Simulation summary

compound, symmetry, case, theory, remark, result
PdFe2Te4, C2/m, spins up-up-down-down, PBEsol, -, highest spin moment of any atom 1.101 Bohr magnetons; energy difference E − E(ferromagnetic start) 26.83 meV per Fe atom; average DOS within approximately ±0.4 eV of the Fermi level 0.884 states/eV per atom
H4MnSb3NS6, R3, on the lattice of H4MnAs3NS6, r2SCAN, -, highest spin moment of any atom 4.423 Bohr magnetons
CdGdAsO, P4/nmm, under biaxial strain of -0.8% in the (001) plane, PBEsol, -, highest spin moment of any atom 6.763 Bohr magnetons; total energy per atom referenced to zero strain 1.353 meV per atom; mean in-plane stress (negative in compression) -1.368 GPa
Eu2PBr, R-3m, +2% uniaxial strain along [11-20], HSE06, -, highest spin moment of any atom 6.704 Bohr magnetons
V4O9, Pnma, -, HISS, -, highest spin moment of any atom 0.825 Bohr magnetons
BaCu3O4, Cmmm, -, PBEsol, doubtful, highest spin moment of any atom 0.186 Bohr magnetons
IrMoNb2O8, Imm2, -, r2SCAN+SOC, -, highest spin moment of any atom 0.807 Bohr magnetons; max. abs. orbital moment on a single atom 0.018 Bohr magnetons
AlZn7Eu2, P-4m2, -1% [110] uniaxial strain, r2SCAN, -, highest spin moment of any atom 6.830 Bohr magnetons; total energy per atom referenced to zero strain 0.374 meV per atom; longitudinal stress in uniaxial tension (+) or compression (−) -0.615 GPa
AgNpCsS3, Cmcm, "biaxially strained by +3.6% in the (001) plane, cell otherwise fixed", HSE06, -, highest spin moment of any atom 2.948 Bohr magnetons
V3SnS5Te3, P3m1, -, HSE06+D3(BJ), -, highest spin moment of any atom 1.426 Bohr magnetons
Cr2VTiN4, Pmmm, pressure: 4 GPa, HSE06, doubtful, highest spin moment of any atom 2.713 Bohr magnetons
Ni2CoGaO6, R3, -, PBEsol, -, highest spin moment of any atom 1.086 Bohr magnetons
AgRuF6, R-3, +2.4% [0001] uniaxial strain, HLE17, -, highest spin moment of any atom 2.205 Bohr magnetons
potassium pentachlorooxomolybdate(V), I4mm, "uniaxial ε_[100] = -3%, ε_⊥ = 0", HSE06, -, highest spin moment of any atom 0.901 Bohr magnetons
CuAgIrBr6, R3, "+2.4% biaxial strain in the (0001) plane, other dimensions held", HSE06+D3(BJ), -, highest spin moment of any atom 0.347 Bohr magnetons
Nb2VCr2N5, P1, P1 ordered phase, HSE06, doubtful, highest spin moment of any atom 2.774 Bohr magnetons
MnLi2SiSe4, I-42m, under biaxial strain of +0.75% in the (001) plane, r2SCANh, -, highest spin moment of any atom 4.495 Bohr magnetons
BaIrSiO6, P312, on the lattice of BaIrGeO6, HSE06, -, highest spin moment of any atom 1.569 Bohr magnetons
MnCa2I6, R-3, -, BEEF-vdW, -, highest spin moment of any atom 4.430 Bohr magnetons
chromous oxide, P42/mmc, -, r2SCAN, -, highest spin moment of any atom 3.396 Bohr magnetons
Ba2ULi2S5, C2/m, -, r2SCAN, -, highest spin moment of any atom 1.908 Bohr magnetons
Mg4HfZrFe2Rh8, I4/mmm, -, r2SCAN, -, highest spin moment of any atom 3.429 Bohr magnetons
PbCoCu2Se4, I-42m, -, HSEsol, -, highest spin moment of any atom 2.430 Bohr magnetons
Mg2Al2MnS6, C2/m, -, PBEsol, -, highest spin moment of any atom 4.226 Bohr magnetons